Compound, Space group, System, Method, Remark, Result
B1 Cu2 Ga1 S4, I-4, -, r²SCAN, -, density 4.289 g/cm³; mean distance to the nearest neighbour 2.075 Å; lattice constant a 5.139 Å; lattice constant c 9.846 Å; mean distance from B to its 4 nearest neighbours 1.947 Å; mean distance from Ga to its 4 nearest neighbours 2.287 Å
C4 Hf1 Si1 Ta2, P3m1, -, r²SCAN, -, density of states within about 0.2 eV of the Fermi level 0.329 states/eV per atom
Pt5Ga, P-1, -, r²SCAN, -, lattice constant a 3.973 Å; lattice constant b 4.778 Å; lattice constant c 5.525 Å; density 19.16 g/cm³; mean distance to the nearest neighbour 2.717 Å; mean distance from Ga to its 12 nearest neighbours 2.762 Å
MoAg2Cu, I4/mmm, -, HSE, without LO-TO splitting, highest zone-center phonon 219 cm⁻¹
Au1 Cl1 I2 Li4, P2/m, -, GGA-PBEsol, -, mean electronic relative permittivity 5.463; long-wavelength refractive index (mean over directions) 2.337
Cd4 Se5 Sn1, I4/mmm, under uniaxial strain of -2% in the [110] direction, HISS, -, volume 23.3 Å³ per atom
K2HgSiSe4, I-42m, +2.4% uniaxial strain along [001], M11, -, theoretical smallest direct gap 6.906 eV
Pd2 Pt1 Sc1, P4/mmm, 5 GPa, AM05, -, volume 14.9 Å³ per atom
Mo2 Si6 W1, C222, -, HSE, -, theoretical smallest direct gap 1.095 eV
Cu1 Lu1 Sn1, P63mc, -, PET-MAD-S 1.6 (machine-learned potential), -, formation energy -0.58 eV per atom
BaCuZnGa2, I-4m2, on the lattice of BaAuZnGa2, r²SCAN, -, "resistivity times mean free path, ρλ (along c) 16.76 10⁻¹⁶ Ω m²"
Ag1 Ba1 O2, P4/mmm, -, r²SCAN, -, "resistivity times mean free path, ρλ (in the basal plane) 16.04 10⁻¹⁶ Ω m²; resistivity times mean free path, ρλ (along c) 2545 10⁻¹⁶ Ω m²"
WMoIrCo, Pmmm, +2.4% biaxial strain in the (001) plane, LDA, -, volume 13.9 Å³ per atom
Bi3 Sb1 Se2 Te4, Pm, -, r²SCAN+D3(BJ), -, formation energy -0.31 eV per atom
Ca1 I6 Rb1 Sb1, P312, (0001) in-plane biaxial strain of +0.75%, GGA-PBEsol, -, lowest optical phonon at the zone centre (negative if imaginary) 10.99 cm⁻¹
GaAl4N2P3, I-4m2, -1.6% biaxial strain in the (001) plane, GGA-PBEsol, -, lowest optical phonon at the zone centre (negative if imaginary) 84.21 cm⁻¹